formula, symmetry, system, method, remark, result
Ga₂Al₂BAs₅, R3m, -, r²SCAN+rVV10, -, hole mass (harmonic mean over directions) 0.154 m_e
Al₂AsN, Cm, -, TPSS, doubtful, hole mass (harmonic mean over directions) 0.621 m_e
BiSbS₂I₂, Pmn2₁, "2D sheet, 2-layer stack", rev-vdW-DF2, doubtful, hole mass (harmonic mean over directions) 1.355 m_e
MgLaCuP₂, P3m1, -, GGA-PBEsol, -, hole mass (harmonic mean over directions) 0.380 m_e
CsKAcBiTe₄, P2/m, -, SCAN, -, hole mass (harmonic mean over directions) 0.559 m_e
WSSe, Pnma, "2D sheet, 3-layer stack", r²SCAN+D3(BJ), -, hole mass (harmonic mean over directions) 0.858 m_e
In₃SbS₆, P2₁/m, -, r²SCAN+SOC, -, hole mass (harmonic mean over directions) 2.640 m_e
Mg₃SnSTeSe₂, Cm, -, mBJ, -, hole mass (harmonic mean over directions) 0.492 m_e; median energy of the optical transitions 4.521 eV
TlAsS₂, P-1, "2D sheet, 1-layer", r²SCAN+rVV10, doubtful, hole mass (harmonic mean over directions) 3.515 m_e
LiFeHfTiO6, R3, -, TASK, doubtful, hole mass (harmonic mean over directions) 2.897 m_e
SnAt₂, C2/m, -, r²SCAN, -, hole mass (harmonic mean over directions) 0.475 m_e
Cd₃ZnS₃Se, Cm, -, r²SCAN, -, hole mass (harmonic mean over directions) 0.406 m_e
CdHg₂Zn₂Se₅, R3m, -, r²SCAN+rVV10, doubtful: the gap is so narrow that the bands may be inverted, hole mass (harmonic mean over directions) 0.103 m_e
W2Mo3S6Se4, Cm, -, rev-vdW-DF2, -, hole mass (harmonic mean over directions) 0.832 m_e
In2SSe2, C2/m, "sheet, 1 layer", r²SCAN+rVV10, -, hole mass (harmonic mean over directions) 0.363 m_e
MgY2Te4, C2/m, -, LDA, -, hole mass (harmonic mean over directions) 0.330 m_e